DFT results

[r²SCAN] Pd4AgAl5 (P4/mmm): bulk modulus = 154 GPa